polar orthorhombic (Pca21) Hf0.5Zr0.5O2 with La on 6.25% of the cation sites and compensating vacancies on 1.56% of the O sites, clamped to the polar phase's (111) plane at +2% biaxial strain, in its own lowest orientation, one quasi-random Hf15Zr15La2O63 cell | r²SCAN+rVV10 (remark: not checked against measurements) | shortest pseudocubic lattice parameter: 5.109 Å | intermediate pseudo-cubic cell parameter: 5.141 Å | longest edge of the pseudocubic cell: 5.323 Å
reaction Ru(C2H5)Cp(CO)2* → Ru(cyclo[CCHCHCHCH])(C2H5)(CO)2* + H* on Ru(0001) precovered with 1.3 (Cp) per nm², cell cross-section 1.59 nm^2 | harmonic transition-state theory on r²SCAN+rVV10//rev-vdW-DF2 (remark: the same calculation in rev-vdW-DF2 missed its lab check on clean surfaces' barriers; may be too fast, as any rise to the separated fragments isn't counted) | log10 of the forward rate constant in s⁻¹ at 200 °C: 12.3 | log10 of the forward rate constant in s⁻¹ at 300 °C: 12.3 | log10 of the forward rate constant in s⁻¹ at 400 °C: 12.2 | log10(sr) at 300 °C, with sr the reactive sticking coefficient without blocking by the layer: 0.0